{"compound": "rhombohedral B2O3", "space_group": "R-3c", "method": "G₀W₀@r2SCAN", "minimum direct G0W0 band gap (r2SCAN starting point) [eV]": 8.86, "ΔEg (direct minus fundamental, G0W0 from r²SCAN) [eV]": 0.18}